DFT results

(CH3)3CNH2 adsorbed on Ru(0001) precovered with 1.9 (MeCp) per nm², 1.59 nm² cell by optB88-vdW//rev-vdW-DF2 (remark: the same calculation in rev-vdW-DF2 missed its lab check on clean surfaces; the clean surface's cell may differ in width) => ΔΔE_ads vs. clean surface (positive = weaker binding) 0.25 eV
CH3CH2OH on the hfac-covered Rh(111) surface (1.3 hfac nm⁻²), 1.57 nm² cell, hfac: hexafluoroacetylacetonate by rev-vdW-DF2 (remark: this method missed its lab check on clean surfaces; the clean surface's cell may differ in width) => ΔΔE_ads vs. clean surface (positive = weaker binding) -0.47 eV
SiH3N(CH3)2 adsorbed on Si-terminated tetragonal MoSi2(112) precovered with 19.4 Mo per nm², 1.24 nm² cell by r2SCAN+rVV10//rev-vdW-DF2 (remark: the same calculation in rev-vdW-DF2 missed its lab check on clean surfaces; the surface itself rearranges; the layer rearranges into a lower form than its reference; an adsorbed state may be short-lived; it may split as it lands; it binds differently on the clean surface) => ΔΔE_ads vs. clean surface (positive = weaker binding) -2.68 eV
Mo(cyclo[C(CH2)CHCHCHCHCH])(PhMe) adsorbed on Mo(110) precovered with 9.1 O per nm², 1.75 nm² cell by optB88-vdW//rev-vdW-DF2 (remark: the same calculation in rev-vdW-DF2 missed its lab check on clean surfaces; an adsorbate's ring lies on the surface, and has nearly left its metal; it binds differently on the clean surface) => ΔΔE_ads vs. clean surface (positive = weaker binding) 1.96 eV